{"compound": "gaseous ScCl3(NH3)⁺", "system": "doublet, cation of: amminetrichloroscandium", "method": "ωB97X-D3(BJ)", "widest angle at scandium between Sc–Cl and Sc–N bonds [°]": 110}